CeTe3, freestanding sheet
functional: WC
remark: doubtful
density of states within about 0.2 eV of the Fermi level: 1.510 states/eV per atom
spin polarisation near the Fermi level: 79.99 %